{"compound": "hydroxylated (101) face of α-cristobalite SiO2 with 4.9 OH nm⁻² present as single silanols", "system": "band of the Hf-Cl stretch of Cl bonded to Hf (the lower in wavenumber of 2 such; one mode per cell) at the reacting site after the step Ta-O-H* + HfCl4 → Ta-O-HfCl3* + HCl (earlier: TaCl5 binds at O-H and loses Cl as HCl, then H2O replaces the grafted group's Cl with OH, releasing HCl (four times)), 1.6 nm² cell", "method": "r²SCAN+rVV10", "remark": "such values missed their lab check in r2SCAN+rVV10; the product may have lower forms; less sure, as it couples to atoms that were held", "harmonic wavenumber [1/cm]": 316, "ω_harm (D in place of H) [1/cm]": 314}